Simulation summary

Crystal & Space group & Method & Result \\
\hline
calcium tantalum niobium nitride Ca₂TaNbN₄ & P2/m & r2SCAN & formation energy -1.41 eV/atom \\
KNaRuOsO₆ & R-3 & r2SCAN+rVV10 & largest atomic moment 1.27 μB \\
Be₄SiO₆ & C222 & r2SCAN & magnetic moment 0.00 μB/atom \\
indium thorium oxide In₂ThO₄ & P4/mmm & r2SCAN & formation energy -2.61 eV/atom \\